Simulation summary

formula, symmetry, case, method, remark, result
FeCoPd4, P4/mmm, -, PBEsol, -, lowest zone-centre optic mode frequency (negative when imaginary) 84.17 cm⁻¹
monoclinic Ca2CdI6, "C2/m, no. 12", "sheet, 2 monolayers", r2SCAN+D3(BJ)-ATM, -, valence band maximum below the vacuum level 6.90 eV
Ba2Pt6GaGe, R-3m, -, HISS, -, D(E) averaged from about 0.4 eV below to about 0.4 eV above EF 0.313 states/eV per atom
monoclinic InAlGa6Sb8, "Pm, no. 6", closely spaced dopants, LDA, doubtful: it includes the strain energy of another functional's geometry, pair interaction energy (negative = attractive) 0.002 eV
triclinic Co7Al12, "P-1, no. 2", "zinc substituting for aluminum (site 4 of 6), substitution level 1/24", r2SCAN, -, energy of substitution 0.40 eV
tetragonal Rh2AgGa2, "P4/mbm, no. 127", "(100) surface plane, thickness t = 3.5 Å", HSEsol, -, D(E) averaged from about 0.2 eV below to about 0.2 eV above EF 0.304 states/eV per atom
tetragonal Ti4TaC4, "I4/m, no. 87", "neutral tantalum vacancy, 36-site supercell, all Δμ = 0 relative to the elemental phases", HSE06, doubtful: it includes the strain energy of another functional's geometry, formation energy E_f 4.98 eV
trigonal CoPtF6, "P-31c, no. 163", "chromium substituting for cobalt, dopant: Cr, 25%", PBEsol+DMFT, -, maximum long-time d-shell magnetic moment in the paramagnetic phase 2.965 Bohr magnetons; largest instantaneous d-electron local moment 3.059 Bohr magnetons
HfAuAg, P4/mmm, "(110) surface, 5.0 Å film", r2SCAN, -, work function φ 4.44 eV
orthorhombic Mn2Co3Al, "Cmmm, no. 65", -, MACE-MPA-0 (machine-learned potential), -, volume 11.8 Å³/atom
cubic TiMo3, "Fm-3m, no. 225", -, WC, doubtful: it includes the strain energy of another functional's geometry, ΔH_mix from the Im-3m end members Mo and Ti -153.8 meV per atom
monoclinic Hf3Zr2S9Te, "Cm, no. 8", "sheet, 2 monolayers", r2SCAN+D3(BJ), doubtful, electron affinity 5.11 eV
monoclinic CaAl2O4, "P2_1/m, no. 11", -, WC, doubtful, orientationally averaged effective hole mass (harmonic average) 1.135 m_0
MgHgTeSe, Pm, -, PBEsol, -, CBM effective mass 0.06 m_0
tetragonal Zr2Zn3, "P4/mbm, no. 127", "(100) surface plane, thickness t = 6.5 Å", HSE06, doubtful: it includes the strain energy of another functional's geometry, surface formation energy 1.80 J m⁻²
hexagonal HfCo6Si6, "P6/mmm, no. 191", -, HSE06, doubtful: it includes the strain energy of another functional's geometry, enthalpy of formation -0.34 eV/atom
WV2IrO8, Imm2, -, PBEsol, -, D(E) averaged from about 0.4 eV below to about 0.4 eV above EF 0.355 states/eV per atom; spin polarization P close to the Fermi level 55.96 %; largest single-site spin moment (m_max) 0.970 Bohr magnetons
Ca4GeS5, -, "(100) film, about 9 Å thick (on the ordered crystal's own axes), with Cd for the outermost Ca", HSEsol, -, electron affinity 3.52 eV
rhombohedral Zn3Al2O6, "R3m, no. 160", "neutral zinc vacancy (site 2 of 3), 44 atoms per supercell", r2SCAN, -, mean radial displacement of the defect's first coordination shell (positive outward) 0.119 angstrom; largest displacement of a host atom 0.125 angstrom
hexagonal U2Ni12P7, "P-6, no. 174", -, PBEsol, -, lattice parameter a 8.964 angstrom; c-axis length 3.628 angstrom
tetragonal ScRuPtSn, "I-4m2, no. 119", "(100) surface plane, thickness t = 8.6 Å", HSE06, -, work function φ 3.93 eV
hexagonal LaNi2In, "P6_3/mmc, no. 194", "strontium substituting for lanthanum, substitution level 1/8", r2SCAN, -, lattice parameter a 4.441 angstrom; c-axis length 9.497 angstrom; avg. dopant–NN distance (2 neighbors) 2.944 angstrom; change in average atomic volume 0.908 %
orthorhombic MnAu2Sn6, "Immm, no. 71", -, HSE06, -, theoretical band gap 0.00 eV
triclinic Ta8PdPt, "P-1, no. 2", -, PBEsol, -, D(E) averaged from about 0.4 eV below to about 0.4 eV above EF 0.809 states/eV per atom; G_Hill 74.98 GPa; E_VRH 202.1 GPa; largest normal-mode wavenumber at the simulation cell's Brillouin-zone center 190.1 cm⁻¹; energy relative to the composition-weighted average of Ta4Pt and Ta4Pd in their I4/m forms -1.756 meV per atom; Poisson's ratio from the Hill-averaged bulk and shear moduli 0.348